{"compound": "Fe5Si", "space_group": "P4/mmm, No. 123", "method": "HSE06", "E_f [eV atom⁻¹]": -0.07}
{"compound": "Ir2O2BrCl3", "space_group": "C2, No. 5", "method": "r2SCAN+rVV10", "D(E) averaged from about 0.2 eV below to about 0.2 eV above EF [states/eV per atom]": 0.551}
{"compound": "Mg3Sc2Co2", "space_group": "C2/m", "method": "PET-OMat-S (machine-learned potential)", "atomic volume [Å³ per atom]": 18.7}
{"compound": "Mg2NiAl", "space_group": "P6_3/mmc, No. 194", "system": "-1.5% uniaxial strain parallel to [1-100]", "method": "PET-OMat-S (machine-learned potential)", "atomic volume [Å³ per atom]": 16.8}
{"compound": "PbPtO3", "space_group": "Cmcm, No. 63", "method": "PBEsol", "remark": "doubtful: the gap is so narrow that the bands may be inverted", "electron band mass [m_e]": 0.77}
{"compound": "NaCa3Ta2O9", "space_group": "P-3m1, No. 164", "method": "PBEsol", "E_f [eV atom⁻¹]": -2.62}
{"compound": "Sc5SeP4", "space_group": "R-3m, No. 166", "method": "PET-MAD-S 1.6 (machine-learned potential)", "atomic volume [Å³ per atom]": 19.2}
{"compound": "Co2Pt2Ni3", "space_group": "C2/m, No. 12", "system": "uniaxial ε_[010] = +2.4%, ε⊥ = 0", "method": "PBEsol+DMFT", "max. long-lived d moment (PM state) [μB]": 1.292, "highest instantaneous on-site magnetic moment of the d electrons [μB]": 1.790, "quasiparticle mass renormalization": 2.593}
{"compound": "MgHg2S3", "space_group": "Cc", "method": "PET-OMat-S (machine-learned potential)", "Voigt–Reuss–Hill shear modulus [GPa]": 17.71, "polycrystalline Young's modulus (Hill) [GPa]": 47.62, "maximum zone-centre vibrational frequency of the computational cell [1/cm]": 331.1, "total energy with respect to the Imm2-ordered phase [meV per atom]": 0.072, "Poisson's ratio νH in the Hill approximation": 0.344, "longitudinal wave velocity of the polycrystalline aggregate [km/s]": 3.634}
{"compound": "CdSn2O3", "space_group": "P4mm, No. 99", "method": "r2SCAN+D3(BJ)", "E_f [eV atom⁻¹]": -1.21}
{"compound": "C12H12O4", "space_group": "C2/m, No. 12", "method": "LDA", "calculated band gap [eV]": 4.22}
{"compound": "HfTi2Ni4Sb4", "space_group": "Ama2, No. 40", "method": "PBEsol+DMFT", "max. long-lived d moment (PM state) [μB]": 0.037, "highest instantaneous on-site magnetic moment of the d electrons [μB]": 1.629}
{"compound": "Y2Ag2ZrSnS8", "space_group": "C2/m, No. 12", "method": "SCAN+rVV10", "E_f [eV atom⁻¹]": -1.41}
{"compound": "CoRh4", "space_group": "I4/m, No. 87", "system": "lattice parameters set to IrRh4 values", "method": "PBEsol", "K0 [GPa]": 212}
{"compound": "Cd7MgS6Se2", "space_group": "P3m1", "method": "PBEsol", "electron band mass [m_e]": 0.12}
{"compound": "Ba2UPbO6", "space_group": "Fm-3m", "method": "PBEsol", "hole conductivity effective mass (directional harmonic mean) [m_e]": 1.988}
{"compound": "ZnY2Pd3", "space_group": "P4/mmm, No. 123", "method": "LDA", "atomic volume [Å³ per atom]": 17.8}
{"compound": "Ba2RhPdSn4", "space_group": "Amm2", "method": "LDA", "D(E) averaged from about 0.2 eV below to about 0.2 eV above EF [states/eV per atom]": 0.458}
{"compound": "Ni2SSe2", "space_group": "R-3m", "system": "at 3 GPa", "method": "LDA", "D(E) averaged from about 0.2 eV below to about 0.2 eV above EF [states/eV per atom]": 0.627}
{"compound": "TlFeSe2", "space_group": "C2/m, No. 12", "system": "-2% uniaxial strain parallel to [010]", "method": "PBEsol+DMFT", "remark": "not the ground state", "calculated band gap [eV]": 0.00, "measured": "unstrained TlFeSe2 (C2/m): band gap 0.68 eV (electrical conductivity vs temperature)"}
{"compound": "Mn2Fe5In", "space_group": "I4/mmm, No. 139", "system": "lattice parameters set to Mn2Fe5Al values", "method": "PBEsol", "D(E) averaged from about 0.2 eV below to about 0.2 eV above EF [states/eV per atom]": 1.221, "Voigt–Reuss–Hill shear modulus [GPa]": 75.76, "polycrystalline Young's modulus (Hill) [GPa]": 208.7, "elastic tensor component C11 [GPa]": 432.6, "elastic tensor component C12 [GPa]": 130.1, "elastic tensor component C13 [GPa]": 285.4}
{"compound": "indium monotelluride", "space_group": "Fm-3m, No. 225", "system": "+1% uniaxial strain parallel to [110]", "method": "r2SCAN+D3(BJ)", "D(E) averaged from about 0.2 eV below to about 0.2 eV above EF [states/eV per atom]": 0.459, "mean Fermi speed [10⁵ m/s]": 9.866, "E_strained − E_unstrained [meV per atom]": 0.352, "uniaxial stress (tension positive) [GPa]": 0.443}
{"compound": "ordered GaP0.5Sb0.5", "space_group": "P3m1, No. 156", "method": "r2SCAN", "atomic volume [Å³ per atom]": 24.4}
{"compound": "bismuth niobate", "space_group": "P2/c, No. 13", "method": "revTPSS", "hole conductivity effective mass (directional harmonic mean) [m_e]": 0.828}
{"compound": "W3TaSi8", "space_group": "Cmmm, No. 65", "method": "TPSS", "D(E) averaged from about 0.4 eV below to about 0.4 eV above EF [states/eV per atom]": 0.206}
{"compound": "BaAu2Al2", "space_group": "P4/nmm", "method": "r2SCAN", "atomic volume [Å³ per atom]": 22.7}
{"compound": "SnReS4", "space_group": "P3m1, No. 156", "method": "r2SCAN+rVV10", "softest optical mode frequency at q = 0 (negative if unstable) [1/cm]": 25.49}
{"compound": "TiMoWO9", "space_group": "P4mm, No. 99", "method": "LDA", "remark": "doubtful: it includes the strain energy of another functional's geometry", "E_f [eV atom⁻¹]": -2.27}
{"compound": "TiTaNbCo", "space_group": "F-43m, No. 216", "method": "MACE-MPA-0 (machine-learned potential)", "Voigt–Reuss–Hill shear modulus [GPa]": 59.32, "polycrystalline Young's modulus (Hill) [GPa]": 161.9, "elastic tensor component C11 [GPa]": 309.5, "elastic tensor component C12 [GPa]": 145.0, "elastic tensor component C44 [GPa]": 47.56, "Poisson's ratio νH in the Hill approximation": 0.365}
{"compound": "Nb2NiAl3", "space_group": "P6_3/mmc, No. 194", "method": "SevenNet-l3i5 (machine-learned potential)", "E_f [eV atom⁻¹]": -0.51}
{"compound": "MnRhCoAl", "space_group": "P-42m, No. 111", "method": "PBEsol", "crystal density [g/cm³]": 8.240, "average nearest-neighbor distance ⟨dNN⟩ [angstrom]": 2.506, "cell parameter a [angstrom]": 5.818, "unit-cell edge length c [angstrom]": 5.806}
{"compound": "Li2RhGa", "space_group": "F-43m", "system": "+2.4% biaxial strain in the (001) plane", "method": "N12", "D(E) averaged from about 0.2 eV below to about 0.2 eV above EF [states/eV per atom]": 0.342, "mean Fermi speed [10⁵ m/s]": 7.465, "average in-plane normal stress (+ tensile, − compressive) [GPa]": 2.418}